Computed values

crystal  symmetry  case  theory  remark  ¹⁷⁷Hf isotropic hyperfine parameter a_iso [MHz]  ¹⁷⁷Hf anisotropic hyperfine parameter b (A∥ = a + 2b) [MHz]
monoclinic HfO2  P21/c  Y on Hf's site next to interstitial Li, charge -1, spin 1/2, about C1 symmetry, nucleus: Hf with 7 O at 2.08 to 2.26 Å, 3.21 Å from the atom with the most spin  HSE06  hardly checked against measurements for such a metal; this charge is never the stable one; the orbital term is left out, and may be large; the isotropic part lacks core polarization  -15.8  5.67